Simulation summary

Tl2Te3O7 (P-1) by HSE06 → calculated least direct gap 3.77 eV, calculated band gap with spin-orbit coupling 3.57 eV, calculated least direct gap with spin-orbit coupling 3.68 eV